First-principles data

Calculations on SrCa2N2 in P-3m1, trigonal with PET-OMat-S (machine-learned potential) yield a formation energy of -0.70 eV/atom.